{"compound": "InGaZnO4 with an amorphous structure", "system": "Zn atom (bonded to 5 O; to 4 O without the defect; 3.03 Å from the defect) at interstitial H (charge -1; as H on metal; nearest metals Ga at 1.8 Å, In at 1.9 Å, Ga at 2.7 Å, Zn at 3.0 Å and In at 3.1 Å)", "method": "DFT (r2SCAN)", "remark": "not checked against measurements; a learned potential made the glass; usually not the lowest form at this charge; without the cell's charged background, about 0.2 eV higher per unit of positive charge; with the core hole its sign may differ", "Zn 1s XPS binding energy shift (initial-state approximation) referenced to the mean of all Zn sites in the defect-free film [eV]": 0.00, "initial-state Zn 1s core-level binding energy shift relative to the same atom in the defect-free structure [eV]": -0.27}
{"compound": "a-In-Zn-O (cation ratio In:Zn = 1:3)", "system": "Zn atom (neighbours O at 1.87, 1.97, 2.07 and 2.20 Å; nearest metal Zn at 2.70 Å; 2.6 Å from the defect) at an O vacancy (charge +2; the missing O was bonded to 1 In and 3 Zn; nearest metals Zn at 1.7 Å, In at 2.0 Å, Zn at 2.6 Å, Zn at 3.1 Å and Zn at 3.2 Å)", "method": "DFT (r2SCAN)", "remark": "not checked against measurements; a learned potential made the glass; without the cell's charged background, about 0.2 eV higher per unit of positive charge; with the core hole its sign may differ", "Zn 1s XPS binding energy shift (initial-state approximation) referenced to the mean of all Zn sites in the defect-free film [eV]": 0.69, "initial-state Zn 1s core-level binding energy shift relative to the same atom in the defect-free structure [eV]": 0.32}